Crystal	Case	Theory	Remark	Core-level Si 2p3/2 binding energy (from the vacuum level of the adsorbate-free surface, calibrated to one measured line) [eV]	Core-level Si 2p3/2 binding-energy shift (relative to the substrate's own line) [eV]	Initial-state part of the Si 2p3/2 shift (relative to the substrate's own line) [eV]	Final-state (screening) part of the Si 2p3/2 shift (relative to the substrate's own line) [eV]
amorphous SiO₂ surface at a coverage of 4.1 Si-CH₃ groups per nm²	surface Si atom (bonded to 2 O and C, and to F of the adsorbate; 0.4 Å below the adsorbate-free surface's top heavy atom) beside reacted XeF2 (split into Xe (with no bond to the surface), CH3F (with CH3 from the slab, with no bond to the surface) and F (on Si)), adsorption density 0.69 nm⁻²	r2SCAN ΔSCF on r2SCAN+rVV10 geometries	its lab check passed, but had no case like this; one small patch, and a learned potential made the glass; other products may be lower	107.82	-0.27	-0.49	0.22